Simulation summary

DFT-r2SCAN gives a dilute solid solution of oxygen in WRe4C3 in P-6m2 an E_sol(O_C) of -1.28 eV, an E_sol(O_C) at the solubility limit of 1.83 eV and a volume change per O atom substituting for C of 0.3 Å^3.
DFT-r2SCAN gives a dilute solid solution of oxygen in Nb5MoC6 in Pmma an E_sol(O_C) of -2.95 eV, an E_sol(O_C) at the solubility limit of 0.59 eV and a volume change per O atom substituting for C of 0.7 Å^3.
DFT-r2SCAN predicts that a dilute O solute in Tc3C2 in P-6m2 has an E_sol(O_C) of -1.33 eV, an E_sol(O_C) at the solubility limit of 1.11 eV and a volume change per O atom substituting for C of 0.2 Å^3.
DFT-r2SCAN gives a dilute solid solution of oxygen in ScZrC in Pmmn an E_sol(O_C) of -5.99 eV, an E_sol(O_C) at the solubility limit of 0.86 eV and a volume change per O atom substituting for C of -4.1 Å^3.
DFT-r2SCAN gives a dilute solid solution of oxygen in Sc3ZrC2 in R-3m an E_sol(O_C) of -6.94 eV, an E_sol(O_C) at the solubility limit of -0.10 eV and a volume change per O atom substituting for C of -5.8 Å^3.
DFT-r2SCAN gives a dilute O solute in Na3C2As in R-3m an E_sol(O_C) of 3.19 eV, an E_sol(O_C) at the solubility limit of 6.56 eV and a volume change per O atom substituting for C of -1.6 Å^3.
DFT-r2SCAN predicts that a dilute O solute in TaW2C3 in P63/mmc has an E_sol(O_C) of -1.27 eV, an E_sol(O_C) at the solubility limit of 2.65 eV and a volume change per O atom substituting for C of 2.0 Å^3.
DFT-PBEsol gives a dilute solid solution of oxygen in Sc2MgC in P3m1 an E_sol(O_C) of -7.64 eV, an E_sol(O_C) at the solubility limit of -1.08 eV and a volume change per O atom substituting for C of -9.7 Å^3.